formula; symmetry; method; B0 [GPa]
Ni3O4; Cmmm, orthorhombic; r2SCAN+U; 165
Fe2CuO4; P-1, triclinic; r2SCAN+U; 159
MoMn3C; P4/mmm; r2SCAN; 157
V3Ti4N8; R-3m, rhombohedral; r2SCAN; 251